DFT results

| crystal | system | method | remark | result |
|---|---|---|---|---|
| hydroxylated α-cristobalite SiO₂(101) (single silanols, 4.9 OH/nm²) | C atom (in C8H24N4O3Ta; bonded to 2 H, N and O) of the adsorbed product of the step O-Ta(NMe2)4* + O3 → O-Ta(NMe2)3(NMeCH2-OOOH)* (earlier: Ta(NMe2)5 binds at O-H and loses NMe2 as HNMe2), coverage 0.61 per nm² | r2SCAN on r2SCAN+rVV10 geometries | the product may have lower forms | Bader charge of C (ground state) 0.79 e; Bader charge of C (with the core hole, counting its charge) -0.32 e; adsorbate's gain of Bader electrons with the core hole (which overstates the charge transfer) 0.08 |
| clean m-HfO₂(001) | C atom (bonded to 3 H and N; C-N 1.50 Å; one of 2 alike) of intact adsorbed SiMe2(NMe2)2, coverage 0.95 per nm² | r2SCAN on r2SCAN+rVV10 geometries | the surface is metastable, as it has a lower form; a bond of the surface opens | Bader charge of C (ground state) 0.11 e; Bader charge of C (with the core hole, counting its charge) -0.87 e; adsorbate's gain of Bader electrons with the core hole (which overstates the charge transfer) 0.13; range of the initial-state C 1s shifts over the like atoms (highest less lowest) 0.09 eV |
| Ru(0001), with a full layer of H in fcc hollows | C atom (in C16H41HfN4, which has no bond to the surface; bonded to 2 H, N and C; C-N 1.46 Å, C-C 1.53 Å; one of 5 alike) of reacted Hf(NEt2)4 (turned into C16H41HfN4 (with H from the slab, with no bond to the surface)), coverage 0.63 per nm² | r2SCAN on r2SCAN+rVV10 geometries | other products may be lower; the hole is probably overscreened in this small cell; a charge-transfer final state, so the main line may lie higher | Bader charge of C (with the core hole, counting its charge) -0.73 e; adsorbate's gain of Bader electrons with the core hole (which overstates the charge transfer) 0.41 |